HSE06 gives S vacancy in YAuS2 (space group R-3m) a trap level E_t − E_v (2+/0) of 0.64 eV and a trap depth E_c − E_t (2+/0) of 2.12 eV.